Calculated properties

Crystal & Symmetry & Case & Method & Remark & Result \\
\hline
gaseous As(NEt2)2(OH) & - & name: bis(diethylamino)(hydroxy)arsine & ωB97M-V//ωB97X-D3(BJ) & not checked against measurements & vertical IP 7.72 eV; adiabatic ionization potential 7.21 eV \\
nitrided SiO2 on 4H-SiC(11-20) & - & Si atom (bonded to 1 H at 1.48 Å, 1 N at 1.77 Å and 2 C at 1.91 to 1.92 Å; 3.4 Å from the defect's centre; 0.7 Å into the 4H-SiC from the interface) at interstitial H (charge +1; at the interface) in a stack & PBEsol ΔSCF on HSE06 geometries & atoms' shifts narrowly missed their lab check; one small model of the interface; the frozen core made Si's shifts 12% too large in test molecules & Si 2p binding energy shift with respect to the same atom without the defect 0.48 eV; Si 2p core-level shift in the initial-state approximation, with respect to the same atom in the absence of the defect 0.49 eV; core-hole screening contribution to the Si 2p shift with respect to the same atom in the absence of the defect -0.01 eV \\
TS for the homogeneous vapor-phase exchange of ligands that converts AlH(CH₃)Cl and SiH₄ into AlH₂Cl and SiH₃CH₃ & - & on the singlet potential energy surface & ωB97X-D3(BJ) & - & Si···C separation in the nascent bond 2.26 Å; Mayer bond order between the bond-forming Si and C atoms 0.52 \\
Ir1 O2 & P4₂/mnm, no. 136 & rutile structure, shear on the (001) plane in the [010] direction, remaining stresses relaxed to zero & r2SCAN & run without spin, though a magnetic state lies lower at the highest stress & ΔV/V0 at shear strain γ = 21% -2.4 %; ΔV/V0 at shear strain γ = 24.5% -3.4 %; ΔV/V0 at shear strain γ = 28% -4.5 %; ΔV/V0 at shear strain γ = 31.5% -5.6 %; ΔV/V0 at shear strain γ = 35% -6.9 %; ΔV/V0 at shear strain γ = 35.9% -7.3 % \\
β-Ga₂O₃ & - & Fe(Ga)-Zn(Ga) associate, charge +2, spin 3, on the Ga site with 4 O at a mean 1.84 Å and the Ga site with 6 O at a mean 2.00 Å, about C1 symmetry, nucleus: Ga with 4 O at 1.82 to 1.87 Å, 6.59 Å from the atom with the most spin & HSE06 & the ground state is unsure; the isotropic part lacks core polarization & ⁶⁹Ga isotropic hyperfine coupling -10.9 MHz; b(⁶⁹Ga) (axial hf term, A∥ = a + 2b) 0.18 MHz \\
alpha-GaN & - & Si(Ga)-Nᵢ associate, charge +1, spin 1/2, about Cs symmetry, nucleus: Si with 4 N at 1.69 to 1.78 Å, part of the defect, 2.61 Å from the atom with the most spin & DD-PBE0 on HSE06 geometries & the isotropic part lacks core polarization & Fermi-contact hyperfine coupling a for silicon-29 -103 MHz; anisotropic HF interaction constant b for ²⁹Si (defined by A∥ = a + 2b) -8.68 MHz \\
rutile (TiO₂) & - & Au(Ti), N↑ − N↓ equivalent to 0 μB at q = +1 and 1 μB at q = 0 & r2SCAN + one-dimensional multiphonon theory with HSE06 coupling & one charge is never the lowest (negative U); depends on the cell's size; the host also self-traps holes; a lower state was found; other routes probably dominate; depends on where the coupling is taken; such values missed their lab check badly, and real capture can be far faster & direct multiphonon hole capture cross-section at room temperature, charge state 0 2.8e-22 cm² \\
amorphous InGaO_x (In/Ga = 1/2) & - & O atom (bonded to 1 In and 2 Ga; 3.01 Å from the defect) at interstitial H (charge +1; as a hydroxyl; nearest metals Ga at 2.4 Å, In at 2.6 Å, In at 2.7 Å, In at 3.0 Å and Ga at 3.1 Å) & r2SCAN & such values missed their lab check; a learned potential made the glass & ¹⁷O C_Q 4.63 MHz; asymmetry parameter η of the electric field gradient tensor 0.64 \\
one excess H₂O, molecular or hydrolysed into two hydroxyls, in a-InGaO (In:Ga = 2:1) & - & at a site beside a void where it rests at charge 0 as two hydroxyls, with O bonded to Ga at 2.05 Å, In at 2.15 Å, In at 2.35 Å, and O bonded to Ga at 2.10 Å, In at 2.13 Å, In at 2.23 Å, Fermi level at the conduction band minimum, against water vapour & r2SCAN & a learned potential made the glass; not checked against measurements, and a related check on crystals missed; without dispersion; one site in one model & formation energy of the defect in the 0 charge state -0.82 eV \\
cubic La2O3 & Ia-3 & H on O's site & DD-RSH-CAM & this charge state isn't settled & d_min(H–La), q = +1 2.53 Å; Δr(H) from the lattice site, q = +1 0.07 Å; d_min(H–La), q = 0 2.44 Å; Δr(H) from the lattice site, q = 0 0.15 Å; d_min(H–La), q = -1 2.46 Å; Δr(H) from the lattice site, q = -1 0.21 Å \\
amorphous InGaO_x (In/Ga = 1/1) & - & In atom (bonded to 6 O; 3.31 Å from the defect) at an O vacancy holding one H (charge +1; as H on metal; the missing O was bonded to 2 In and 1 Ga; nearest metals Ga at 1.7 Å, In at 2.2 Å, In at 2.3 Å, In at 3.6 Å and In at 3.7 Å) & r2SCAN & such values missed their lab check, which had only other elements; a learned potential made the glass & quadrupole coupling constant C_Q of ¹¹⁵In 201 MHz; asymmetry parameter η of the electric field gradient tensor 0.51 \\
amorphous Ga-Zn oxide (Ga:Zn = 1:5) & - & O atom (bonded to 1 Ga and 3 Zn; 3.20 Å from the defect) at interstitial H (charge -1; as a hydroxyl; nearest metals Zn at 2.5 Å, Zn at 2.6 Å, Zn at 2.7 Å, Zn at 2.8 Å and Zn at 2.9 Å) & r2SCAN & such values missed their lab check; a learned potential made the glass; metals trap two of the electrons, and in HSE06 such forms are almost never as stable as charge +1; includes a lasting rearrangement of the glass & ¹⁷O C_Q -3.36 MHz; asymmetry parameter η of the electric field gradient tensor 0.67 \\